## InBPSb (space group R3m)
vdW-DF-C09 results
bulk elastic modulus: 74 GPa

## SrGaSiH (space group P3m1)
PET-OMAD-S (machine-learned potential) results
bulk elastic modulus: 52 GPa

## CoCuAl3 (space group P3m1)
SevenNet-0 (machine-learned potential) results
bulk elastic modulus: 121 GPa

## SiSn (space group Imm2)
GGA-PBEsol results
bulk elastic modulus: 57 GPa

## NbRuSb half-Heusler
GGA-PBEsol results
bulk elastic modulus: 186 GPa

## PbCdSe2 (space group R-3m)
GGA-PBE results
bulk elastic modulus: 54 GPa

## WTaCSi (space group Pmm2)
GGA-PBEsol results
bulk elastic modulus: 246 GPa

## AlN (space group Fm-3m)
PET-OMAD-S (machine-learned potential) results
bulk elastic modulus: 252 GPa
lab value: bulk modulus = 221 GPa (rock-salt, high-pressure phase, zero-pressure value, energy-dispersive XRD)